[a mean-field microkinetic model on rev-vdW-DF2 (worse than guessing on published processes)] two-step thermal ALD of Rh on Rh(100), with a [RhCl(PF3)2]2 dose followed by a H2 dose, doses: 10 Pa for 2 s then 100 Pa for 10 s, with 5 s purges (remark: this model missed its lab check; self-limited growth; not yet steady): net Rh atom uptake per ALD cycle at 300 °C = 1.2 atoms/nm²